Computed values

crystal	space group	system	method	remark	result
tausonite (strontium titanium trioxide)	-	B replacing Sr (B_{Sr})	DFT (r2SCAN)	-	Bader charge of the B atom in charge state +1 2.39 e
4H-carborundum	P6_3mc	interstitial B (B_{i})	DFT (r2SCAN)	-	Bader charge of the B atom in charge state +3 1.77 e; Bader charge of the B atom in charge state +2 1.37 e; Bader charge of the B atom in charge state +1 0.75 e; Bader charge of the B atom in charge state -1 -0.64 e
zinc-blende aluminum monophosphide	F-43m	B replacing P (B_{P})	DFT (r2SCAN)	this charge state isn't settled	Bader charge of the B atom in charge state 0 -2.26 e
zirconium(IV) oxide	Pca2_1	B replacing Zr (B_{Zr})	DFT (r2SCAN)	-	Bader charge of the B atom in charge state +3 2.42 e; Bader charge of the B atom in charge state +2 2.42 e; Bader charge of the B atom in charge state +1 2.42 e; Bader charge of the B atom in charge state -1 2.41 e
2H-MoTe2	P63/mmc	B on Te's site	r²SCAN+rVV10	-	Bader charge of the B atom in charge state 0 -0.51 e; Bader charge of the B atom in charge state -1 -0.50 e
YAl3N4	Cm	B replacing Al (B_{Al}), chemically ordered alloy, 2a site, 4 N neighbors, mean bond length 1.92 Å	DFT (r2SCAN)	this charge state isn't settled	Bader charge of the B atom in charge state +3 2.22 e; Bader charge of the B atom in charge state 0 2.28 e
GeSi3	P-4m2	B replacing Si (B_{Si}), ordered alloy, 1c site with 4 Si nearest neighbors at an average distance of 2.36 Å	DFT (r2SCAN)	may be far off, from a poor partition	Bader charge of the B atom in charge state -1 -1.39 e
ferroelectric LiTaO3	R3c	B on O's site	DFT (r2SCAN)	this charge state isn't settled	Bader charge of the B atom in charge state -3 -1.60 e